Calculated properties

DFT-r2SCAN predicts that a Si dopant on a Ta site in tantalum diboride [P6/mmm] (remark: not checked against measurements; the ideal crystal is unstable in this method) has a solution energy (against bulk Si and bulk Ta) of 4.63 eV.
RPBE on r2SCAN geometries predicts that a Ge dopant on a Rh site in rhodium aluminide [Pm-3m] (remark: not checked against measurements) has a solution energy (against bulk Ge and bulk Rh) of 3.56 eV.